Calculated properties

Q: What does MACE-MPA-0 (machine-learned potential) give for a neutral vacant calcium site (VCa) in rhombohedral CsCaN₃O₆ in R3 (relative to the pure elements, supercell of 44 atoms)?
A: The formation energy E_f is 6.88 eV.